{"formula": "Na2BiPuO6", "sg": "R3", "xc": "r2SCAN", "ΔE_f [eV atom⁻¹]": -2.01}
{"formula": "BeThN2", "sg": "Cmcm", "xc": "r2SCAN", "ΔE_f [eV atom⁻¹]": -1.56}
{"formula": "HfNbSnC", "sg": "P6_3mc", "xc": "r2SCAN", "ΔE_f [eV atom⁻¹]": -0.65}
{"formula": "BaAuBi", "sg": "P63/mmc", "xc": "r2SCAN+rVV10", "ΔE_f [eV atom⁻¹]": -0.92}
{"formula": "Cs2UF6", "sg": "P-3m1", "xc": "r2SCAN+U", "ΔE_f [eV atom⁻¹]": -3.60}
{"formula": "In2Nb3F9", "sg": "C2/m", "xc": "r2SCAN", "ΔE_f [eV atom⁻¹]": -2.63}
{"formula": "RbMgFe2Cl8", "sg": "C2/m", "xc": "r2SCAN+U+rVV10", "ΔE_f [eV atom⁻¹]": -1.51}
{"formula": "SrCu2GeSe4", "sg": "Ama2", "xc": "r2SCAN", "ΔE_f [eV atom⁻¹]": -0.81}
{"formula": "wurtzite HgS", "sg": "P6_3mc", "xc": "r2SCAN+rVV10", "ΔE_f [eV atom⁻¹]": -0.20, "lab value": "HgS (phase not stated): formation enthalpy -58.2 kJ/mol (298 K)"}
{"formula": "Ca2IrPdP2", "sg": "Pmc2_1", "xc": "r2SCAN", "ΔE_f [eV atom⁻¹]": -1.07}
{"formula": "FeVMoO7", "sg": "P-1", "xc": "r2SCAN+U", "ΔE_f [eV atom⁻¹]": -2.00}
{"formula": "NaScNp2O8", "sg": "Cmmm", "xc": "r2SCAN+U", "ΔE_f [eV atom⁻¹]": -3.01}
{"formula": "Ba4CrTa3O12", "sg": "Im-3m", "xc": "r2SCAN+U", "ΔE_f [eV atom⁻¹]": -3.19}
{"formula": "CaInNpCl6", "sg": "P-31c", "xc": "r2SCAN+rVV10", "ΔE_f [eV atom⁻¹]": -2.20}
{"formula": "C6H9ClN2O2", "sg": "C2/c", "xc": "r2SCAN+rVV10", "ΔE_f [eV atom⁻¹]": -0.30}
{"formula": "SrGaC", "sg": "C2/m", "xc": "r2SCAN", "ΔE_f [eV atom⁻¹]": -0.35}
{"formula": "Ti13Rh8Al9", "sg": "R3m", "xc": "r2SCAN", "ΔE_f [eV atom⁻¹]": -0.80}
{"formula": "Ti12TaSn3", "sg": "Pmmm", "xc": "r2SCAN", "ΔE_f [eV atom⁻¹]": -0.23}
{"formula": "Cs2B12Br12", "sg": "R-3", "xc": "r2SCAN+rVV10", "ΔE_f [eV atom⁻¹]": -0.76}
{"formula": "Sr2PaNpO6", "sg": "P2_1/c", "xc": "r2SCAN+U", "ΔE_f [eV atom⁻¹]": -3.57}
{"formula": "CsYGe2Cl8", "sg": "P-1", "xc": "r2SCAN+rVV10", "ΔE_f [eV atom⁻¹]": -1.75}
{"formula": "La6PtBi2", "sg": "P-62m", "xc": "r2SCAN+rVV10", "ΔE_f [eV atom⁻¹]": -0.88}
{"formula": "Sr2Cu3AuGe4", "sg": "P-4m2", "xc": "r2SCAN", "ΔE_f [eV atom⁻¹]": -0.39}
{"formula": "TaNi5Pt6", "sg": "Cmmm", "xc": "r2SCAN", "ΔE_f [eV atom⁻¹]": -0.33}
{"formula": "FrK2Ag3Sb2", "sg": "R-3m", "xc": "r2SCAN+rVV10", "ΔE_f [eV atom⁻¹]": -0.41}
{"formula": "CsCdPdBr6", "sg": "C2", "xc": "r2SCAN+rVV10", "ΔE_f [eV atom⁻¹]": -0.92}
{"formula": "BaP3", "sg": "C2/m", "xc": "r2SCAN+rVV10", "ΔE_f [eV atom⁻¹]": -0.85}
{"formula": "RbInHfF6", "sg": "P-31c", "xc": "r2SCAN", "ΔE_f [eV atom⁻¹]": -3.35}
{"formula": "C7H5BrO3", "sg": "P-1", "xc": "r2SCAN+rVV10", "ΔE_f [eV atom⁻¹]": -0.39}
{"formula": "Y2NiS", "sg": "Cmcm", "xc": "r2SCAN", "ΔE_f [eV atom⁻¹]": -1.32}
{"formula": "Cs3KCo2Br8", "sg": "P-3m1", "xc": "r2SCAN+U+rVV10", "ΔE_f [eV atom⁻¹]": -1.45}
{"formula": "SrY5In6", "sg": "Immm", "xc": "r2SCAN", "ΔE_f [eV atom⁻¹]": -0.58}